{"formula": "Cd3Al3Sb3SO2", "sg": "Cm", "xc": "PBEsol+D3(BJ)", "remark": "doubtful: it includes the strain energy of another functional's geometry", "energy of mixing from CdAlSbS and CdAlSbO in the R3m structure [meV/atom]": 5.698}